First-principles data

When the etch step (*Si)SiBr3 + HBr(g) → *SiH + SiBr4(g) (HBr breaking the last Si-Si back bond; once the site has reacted with 2 HBr) on (2×1) Si(100) with one hydrogen atom chemisorbed on each atom of the surface dimers (in-plane cell area of 1.18 nm²) is calculated with HSE06-D3(BJ)//r2SCAN+rVV10 (remark: not checked against measurements; may include the relief of strain in an etched pit), the reaction energy from separated reactants to separated products is -0.53 eV, the energy of reaction from infinitely separated reactants to surface-bound products prior to desorption is -1.17 eV and the desorption energy of the gas-phase product is 0.64 eV.

When *WF4 → *WF3 + *F over W(110) is calculated with r2SCAN+rVV10//rev-vdW-DF2 (remark: this method puts whole depositions too far uphill), the energy of reaction with all species adsorbed separately is -0.26 eV.

When the surface reaction CH2CHCO(ads) + O(ads) → CHCHCO(ads) + OH(ads) on Ru(0001) is calculated with r2SCAN+rVV10//rev-vdW-DF2 (remark: not checked against measurements), the energy of reaction with all species adsorbed separately is 0.41 eV.

When the ligand transfer Cl* + Al(CH3)3 → CH3* + AlCl(CH3)2, which hands CH3 to a top Ni atom (originally bonded to 5 Cl) on NiCl2(10-14) slab (cell area 1.44 nm²) is calculated with HSE06-D3(BJ)//r2SCAN+rVV10 (remark: not checked against measurements; its electronic state is in doubt; the product has a lower form), the reaction energy from the separated reactants to the separated products is 1.24 eV.

We ran r2SCAN+rVV10//rev-vdW-DF2 on the reaction cyclo[C(CCH)CCHCHCH]* → cyclo[C(C)CCHCHCH]* + CH* on Ni/Si-terminated NiSi(111) (remark: not checked against measurements; the surface itself rearranges) and found that its energy of reaction with all species adsorbed separately is 0.11 eV.

When the reaction O-[C5H13O2Si]* + HfCl4 → O-HfCl3* + [C5H13O2Si]Cl at a full inhibitor layer of trimethoxy(propyl)silane (bound by Si(nPr)(OMe)3 + H* → SiC5H13O2* + CH4O; 2.8 per nm²), less one molecule per cell, on amorphous SiO2 with 4.1 OH per nm² (1.45 nm² cell) is calculated with ωB97M-V//r2SCAN+rVV10 (remark: not checked against measurements; one patch of a glass that a learned potential made; the separated products may be too high; the slab has a lower form), the reaction energy from the separated reactants to the separated products is -0.07 eV.

We ran rev-vdW-DF2//r2SCAN+rVV10 on the reaction RuO4 → RuO3* + O* at a full inhibitor layer of hexafluoroacetylacetone (enol) (bound by Hhfac → C5HO2F6* + ½ H2; 2.7 per nm²) on clean copper (111) surface (supercell area of 1.48 nm²) (remark: not checked against measurements; the inhibitors move aside, over an unknown barrier) and found that its adsorbed-product state energy with respect to the isolated reactants is -1.59 eV.

We ran r2SCAN+rVV10//rev-vdW-DF2 on the dissociation of adsorbed Rh(acac)3 into adsorbed Rh(CH3C(O)CHC(CH2)O)(acac)2 and adsorbed H on Rh(111) (acac: acetylacetonate) (remark: this method puts whole depositions too far uphill; the slab's lower magnetic state isn't used) and found that its energy of reaction with all species adsorbed separately is -1.55 eV.